Simulation summary

| crystal | space group | method | result |
|---|---|---|---|
| orthorhombic Nb2CuHS4 | Pmma | r²SCAN with independent particles and HSE06's gap | polarization anisotropy of the absorption onset 0.20 eV; high-frequency dielectric constant ε∞ in the independent-particle approximation 12.54; maximum theoretical power conversion efficiency (PCE) of a solar absorber layer 30 nm thick 6.5 %; linear absorption coefficient at a wavelength of 589 nm 6.96 per μm |
| rhombohedral VSc3O6 | R-3 | r²SCAN+U with independent particles and r²SCAN+U's gap | polarization anisotropy of the absorption onset 0.02 eV; high-frequency dielectric constant ε∞ in the independent-particle approximation 4.62; linear absorption coefficient at a wavelength of 589 nm 0.09 per μm; maximum theoretical power conversion efficiency (PCE) of a solar absorber layer 30 nm thick 1.0 % |